DFT results

Calculations on K2MnH5 in P4/mmm with PBEsol (remark: not the ground state) yield a total magnetic moment per atom of 0.0 μ_B/atom.
Calculations on Mg2ZnI6 in C2/m with vdW-DF3-opt1 (remark: doubtful: it includes the strain energy of another functional's geometry) yield a formation energy per atom of -1.2 eV per atom.
Calculations on Mg3Ir2RhSn3 in P-62m with r²SCAN+SOC yield a volume of 18 Å³ per atom.
With PBEsol, we obtain for Ti6HfSiC4 in P-6m2 (at the lattice parameters of Ti6AlSiC4) a phonon-limited basal-plane resistivity at 300 K of 22.91 uOhm cm, a phonon-limited resistivity along the c axis at 300 K of 130.9 uOhm cm, an electron-phonon interaction constant lambda of 0.367 and an electron mean free path λ (300 K) of 7.997 nm.